DFT results

CsKGa2Pb2 in P4mm
functional: SCAN+rVV10
formation energy per atom: -0.2 eV atom⁻¹

TiMoGe in P4/nmm
functional: mBEEF
formation energy per atom: -0.2 eV atom⁻¹

CaCuO2 in P4/mmm
functional: RPA@r²SCAN
formation energy per atom: -2.0 eV atom⁻¹

RbCrF6 in R-3
functional: r²SCAN+rVV10
formation energy per atom: -2.7 eV atom⁻¹

Ir6SnPb5 in R32
functional: DFT (PBEsol)
formation energy per atom: 0.2 eV atom⁻¹

Sc6ZnHg2Al3 in Cmmm
functional: hybrid DFT (HSE06)
formation energy per atom: -0.5 eV atom⁻¹

Ta6PtSn in Pm-3
functional: MS-PBEl
formation energy per atom: -0.2 eV atom⁻¹

silver tetracyanoborate (AgBC4N4) in P-43m
functional: MS0
formation energy per atom: 0.3 eV atom⁻¹